Simulation summary

Crystal  System  Theory  Remark  Result
an isolated pair of neutral N and Zn atoms  lowest electronic state found, classical scattering by the repulsive part of the potential, Zn striking N at rest, by laboratory energy  scalar-relativistic r2SCAN  not checked against measurements  nuclear stopping cross-section ε<sub>n</sub> at an incident energy of 567 eV 352 eV Å²; nuclear stopping cross-section ε<sub>n</sub> at an incident energy of 1700 eV 588 eV Å²; nuclear stopping cross-section ε<sub>n</sub> at an incident energy of 5668 eV 954 eV Å²; nuclear stopping cross-section ε<sub>n</sub> at an incident energy of 17003 eV 1240 eV Å²
neutral Ga atom interacting with a neutral Pd atom in vacuum  projectile: Ga, target: Pd at rest, energy: lab frame, scattering: classical, potential: repulsive part, state: lowest found  scalar-relativistic r2SCAN  not checked against measurements  nuclear stopping cross-section ε<sub>n</sub> at an incident energy of 166 eV 341 eV Å²; nuclear stopping cross-section ε<sub>n</sub> at an incident energy of 497 eV 655 eV Å²; nuclear stopping cross-section ε<sub>n</sub> at an incident energy of 1655 eV 1180 eV Å²; nuclear stopping cross-section ε<sub>n</sub> at an incident energy of 4966 eV 1910 eV Å²
neutral Se atom interacting with a neutral Nb atom in vacuum  projectile: Se, target: Nb at rest, energy: lab frame, scattering: classical, potential: repulsive part, state: lowest found  scalar-relativistic r2SCAN  not checked against measurements  nuclear stopping cross-section ε<sub>n</sub> at an incident energy of 185 eV 425 eV Å²; nuclear stopping cross-section ε<sub>n</sub> at an incident energy of 555 eV 790 eV Å²; nuclear stopping cross-section ε<sub>n</sub> at an incident energy of 1850 eV 1390 eV Å²; nuclear stopping cross-section ε<sub>n</sub> at an incident energy of 5550 eV 2230 eV Å²
neutral Pd atom interacting with a neutral Cd atom in vacuum  projectile: Cd, target: Pd at rest, energy: lab frame, scattering: classical, potential: repulsive part, state: lowest found  scalar-relativistic r2SCAN  not checked against measurements  nuclear stopping cross-section ε<sub>n</sub> at an incident energy of 206 eV 539 eV Å²; nuclear stopping cross-section ε<sub>n</sub> at an incident energy of 617 eV 1040 eV Å²; nuclear stopping cross-section ε<sub>n</sub> at an incident energy of 2056 eV 1930 eV Å²; nuclear stopping cross-section ε<sub>n</sub> at an incident energy of 6169 eV 3210 eV Å²
neutral Be atom interacting with a neutral Hf atom in vacuum  projectile: Be, target: Hf at rest, energy: lab frame, scattering: classical, potential: repulsive part, state: lowest found  scalar-relativistic r2SCAN  not checked against measurements  nuclear stopping cross-section ε<sub>n</sub> at an incident energy of 105 eV 22.5 eV Å²; nuclear stopping cross-section ε<sub>n</sub> at an incident energy of 315 eV 37.8 eV Å²; nuclear stopping cross-section ε<sub>n</sub> at an incident energy of 1050 eV 58.6 eV Å²; nuclear stopping cross-section ε<sub>n</sub> at an incident energy of 3151 eV 77.6 eV Å²
neutral Xe atom interacting with a neutral Ta atom in vacuum  projectile: Xe, target: Ta at rest, energy: lab frame, scattering: classical, potential: repulsive part, state: lowest found  scalar-relativistic r2SCAN  not checked against measurements  nuclear stopping cross-section ε<sub>n</sub> at an incident energy of 173 eV 505 eV Å²; nuclear stopping cross-section ε<sub>n</sub> at an incident energy of 518 eV 957 eV Å²; nuclear stopping cross-section ε<sub>n</sub> at an incident energy of 1726 eV 1790 eV Å²; nuclear stopping cross-section ε<sub>n</sub> at an incident energy of 5177 eV 3020 eV Å²
neutral Ti atom interacting with a neutral Ge atom in vacuum  projectile: Ti, target: Ge at rest, energy: lab frame, scattering: classical, potential: repulsive part, state: lowest found  scalar-relativistic r2SCAN  not checked against measurements  nuclear stopping cross-section ε<sub>n</sub> at an incident energy of 166 eV 294 eV Å²; nuclear stopping cross-section ε<sub>n</sub> at an incident energy of 498 eV 530 eV Å²; nuclear stopping cross-section ε<sub>n</sub> at an incident energy of 1659 eV 885 eV Å²; nuclear stopping cross-section ε<sub>n</sub> at an incident energy of 4977 eV 1350 eV Å²
neutral Mn atom interacting with a neutral Kr atom in vacuum  projectile: Mn, target: Kr at rest, energy: lab frame, scattering: classical, potential: repulsive part, state: lowest found  scalar-relativistic r2SCAN  not checked against measurements  nuclear stopping cross-section ε<sub>n</sub> at an incident energy of 166 eV 313 eV Å²; nuclear stopping cross-section ε<sub>n</sub> at an incident energy of 497 eV 574 eV Å²; nuclear stopping cross-section ε<sub>n</sub> at an incident energy of 1656 eV 1020 eV Å²; nuclear stopping cross-section ε<sub>n</sub> at an incident energy of 4967 eV 1510 eV Å²
neutral Ga atom interacting with a neutral Ru atom in vacuum  projectile: Ga, target: Ru at rest, energy: lab frame, scattering: classical, potential: repulsive part, state: lowest found  scalar-relativistic r2SCAN  not checked against measurements  nuclear stopping cross-section ε<sub>n</sub> at an incident energy of 169 eV 345 eV Å²; nuclear stopping cross-section ε<sub>n</sub> at an incident energy of 507 eV 651 eV Å²; nuclear stopping cross-section ε<sub>n</sub> at an incident energy of 1690 eV 1180 eV Å²; nuclear stopping cross-section ε<sub>n</sub> at an incident energy of 5070 eV 1940 eV Å²
an isolated pair of neutral N and Y atoms  lowest electronic state found, classical scattering by the repulsive part of the potential, N striking Y at rest, by laboratory energy  scalar-relativistic r2SCAN  not checked against measurements  nuclear stopping cross-section ε<sub>n</sub> at an incident energy of 116 eV 69.0 eV Å²; nuclear stopping cross-section ε<sub>n</sub> at an incident energy of 347 eV 125 eV Å²; nuclear stopping cross-section ε<sub>n</sub> at an incident energy of 1158 eV 197 eV Å²; nuclear stopping cross-section ε<sub>n</sub> at an incident energy of 3473 eV 259 eV Å²
neutral Sc atom interacting with a neutral As atom in vacuum  projectile: Sc, target: As at rest, energy: lab frame, scattering: classical, potential: repulsive part, state: lowest found  scalar-relativistic r2SCAN  not checked against measurements  nuclear stopping cross-section ε<sub>n</sub> at an incident energy of 160 eV 289 eV Å²; nuclear stopping cross-section ε<sub>n</sub> at an incident energy of 480 eV 518 eV Å²; nuclear stopping cross-section ε<sub>n</sub> at an incident energy of 1600 eV 851 eV Å²; nuclear stopping cross-section ε<sub>n</sub> at an incident energy of 4800 eV 1280 eV Å²
an isolated pair of neutral P and Ir atoms  lowest electronic state found, classical scattering by the repulsive part of the potential, P striking Ir at rest, by laboratory energy  scalar-relativistic r2SCAN  not checked against measurements  nuclear stopping cross-section ε<sub>n</sub> at an incident energy of 116 eV 108 eV Å²; nuclear stopping cross-section ε<sub>n</sub> at an incident energy of 348 eV 208 eV Å²; nuclear stopping cross-section ε<sub>n</sub> at an incident energy of 1161 eV 370 eV Å²; nuclear stopping cross-section ε<sub>n</sub> at an incident energy of 3483 eV 567 eV Å²
neutral Sc atom interacting with a neutral Au atom in vacuum  projectile: Au, target: Sc at rest, energy: lab frame, scattering: classical, potential: repulsive part, state: lowest found  scalar-relativistic r2SCAN  not checked against measurements  nuclear stopping cross-section ε<sub>n</sub> at an incident energy of 538 eV 705 eV Å²; nuclear stopping cross-section ε<sub>n</sub> at an incident energy of 1614 eV 1350 eV Å²; nuclear stopping cross-section ε<sub>n</sub> at an incident energy of 5381 eV 2530 eV Å²; nuclear stopping cross-section ε<sub>n</sub> at an incident energy of 16144 eV 4050 eV Å²
neutral Mg atom interacting with a neutral Fe atom in vacuum  projectile: Fe, target: Mg at rest, energy: lab frame, scattering: classical, potential: repulsive part, state: lowest found  scalar-relativistic r2SCAN  not checked against measurements  nuclear stopping cross-section ε<sub>n</sub> at an incident energy of 330 eV 398 eV Å²; nuclear stopping cross-section ε<sub>n</sub> at an incident energy of 989 eV 681 eV Å²; nuclear stopping cross-section ε<sub>n</sub> at an incident energy of 3298 eV 1050 eV Å²; nuclear stopping cross-section ε<sub>n</sub> at an incident energy of 9893 eV 1440 eV Å²
neutral Na atom interacting with a neutral Cu atom in vacuum  projectile: Cu, target: Na at rest, energy: lab frame, scattering: classical, potential: repulsive part, state: lowest found  scalar-relativistic r2SCAN  not checked against measurements  nuclear stopping cross-section ε<sub>n</sub> at an incident energy of 376 eV 399 eV Å²; nuclear stopping cross-section ε<sub>n</sub> at an incident energy of 1129 eV 701 eV Å²; nuclear stopping cross-section ε<sub>n</sub> at an incident energy of 3764 eV 1100 eV Å²; nuclear stopping cross-section ε<sub>n</sub> at an incident energy of 11292 eV 1520 eV Å²
an isolated pair of neutral Be and Sc atoms  lowest electronic state found, classical scattering by the repulsive part of the potential, Sc striking Be at rest, by laboratory energy  scalar-relativistic r2SCAN  not checked against measurements  nuclear stopping cross-section ε<sub>n</sub> at an incident energy of 599 eV 309 eV Å²; nuclear stopping cross-section ε<sub>n</sub> at an incident energy of 1797 eV 457 eV Å²; nuclear stopping cross-section ε<sub>n</sub> at an incident energy of 5988 eV 594 eV Å²; nuclear stopping cross-section ε<sub>n</sub> at an incident energy of 17965 eV 657 eV Å²
neutral N atom interacting with a neutral Xe atom in vacuum  projectile: Xe, target: N at rest, energy: lab frame, scattering: classical, potential: repulsive part, state: lowest found  scalar-relativistic r2SCAN  not checked against measurements  nuclear stopping cross-section ε<sub>n</sub> at an incident energy of 1037 eV 578 eV Å²; nuclear stopping cross-section ε<sub>n</sub> at an incident energy of 3112 eV 1000 eV Å²; nuclear stopping cross-section ε<sub>n</sub> at an incident energy of 10373 eV 1580 eV Å²; nuclear stopping cross-section ε<sub>n</sub> at an incident energy of 31120 eV 2100 eV Å²
neutral F atom interacting with a neutral Ti atom in vacuum  projectile: F, target: Ti at rest, energy: lab frame, scattering: classical, potential: repulsive part, state: lowest found  scalar-relativistic r2SCAN  not checked against measurements  nuclear stopping cross-section ε<sub>n</sub> at an incident energy of 140 eV 123 eV Å²; nuclear stopping cross-section ε<sub>n</sub> at an incident energy of 419 eV 214 eV Å²; nuclear stopping cross-section ε<sub>n</sub> at an incident energy of 1397 eV 349 eV Å²; nuclear stopping cross-section ε<sub>n</sub> at an incident energy of 4191 eV 434 eV Å²
neutral Cd atom interacting with a neutral Hf atom in vacuum  projectile: Cd, target: Hf at rest, energy: lab frame, scattering: classical, potential: repulsive part, state: lowest found  scalar-relativistic r2SCAN  not checked against measurements  nuclear stopping cross-section ε<sub>n</sub> at an incident energy of 163 eV 407 eV Å²; nuclear stopping cross-section ε<sub>n</sub> at an incident energy of 489 eV 786 eV Å²; nuclear stopping cross-section ε<sub>n</sub> at an incident energy of 1630 eV 1530 eV Å²; nuclear stopping cross-section ε<sub>n</sub> at an incident energy of 4889 eV 2600 eV Å²
neutral He atom interacting with a neutral Zn atom in vacuum  projectile: Zn, target: He at rest, energy: lab frame, scattering: classical, potential: repulsive part, state: lowest found  scalar-relativistic r2SCAN  not checked against measurements  nuclear stopping cross-section ε<sub>n</sub> at an incident energy of 1733 eV 235 eV Å²; nuclear stopping cross-section ε<sub>n</sub> at an incident energy of 5200 eV 331 eV Å²; nuclear stopping cross-section ε<sub>n</sub> at an incident energy of 17334 eV 432 eV Å²; nuclear stopping cross-section ε<sub>n</sub> at an incident energy of 52003 eV 470 eV Å²
neutral F atom interacting with a neutral Cr atom in vacuum  projectile: Cr, target: F at rest, energy: lab frame, scattering: classical, potential: repulsive part, state: lowest found  scalar-relativistic r2SCAN  not checked against measurements  nuclear stopping cross-section ε<sub>n</sub> at an incident energy of 374 eV 320 eV Å²; nuclear stopping cross-section ε<sub>n</sub> at an incident energy of 1121 eV 545 eV Å²; nuclear stopping cross-section ε<sub>n</sub> at an incident energy of 3737 eV 905 eV Å²; nuclear stopping cross-section ε<sub>n</sub> at an incident energy of 11211 eV 1170 eV Å²
neutral Ar atom interacting with a neutral Sr atom in vacuum  projectile: Sr, target: Ar at rest, energy: lab frame, scattering: classical, potential: repulsive part, state: lowest found  scalar-relativistic r2SCAN  not checked against measurements  nuclear stopping cross-section ε<sub>n</sub> at an incident energy of 319 eV 619 eV Å²; nuclear stopping cross-section ε<sub>n</sub> at an incident energy of 958 eV 1050 eV Å²; nuclear stopping cross-section ε<sub>n</sub> at an incident energy of 3193 eV 1660 eV Å²; nuclear stopping cross-section ε<sub>n</sub> at an incident energy of 9580 eV 2380 eV Å²
an isolated pair of neutral Au and Pb atoms  lowest electronic state found, classical scattering by the repulsive part of the potential, Au striking Pb at rest, by laboratory energy  scalar-relativistic r2SCAN  not checked against measurements  nuclear stopping cross-section ε<sub>n</sub> at an incident energy of 195 eV 605 eV Å²; nuclear stopping cross-section ε<sub>n</sub> at an incident energy of 585 eV 1220 eV Å²; nuclear stopping cross-section ε<sub>n</sub> at an incident energy of 1951 eV 2390 eV Å²; nuclear stopping cross-section ε<sub>n</sub> at an incident energy of 5852 eV 4130 eV Å²